clean (0001) surface of ruthenium, (cyclopentadienyl)trimethoxohafnium adsorbed on a full inhibitor layer of aniline (bound by aniline → C6H6N* + ½ H2; 1.9 per nm²), in-plane cell area 1.57 nm², pressure of the gas 10 Pa
functional: transition-state theory on r²SCAN+rVV10
remark: not checked against measurements; with estimated vibrations
log10 of the equilibrium fractional coverage by the intact molecule, ignoring reactions (250 °C): -6.8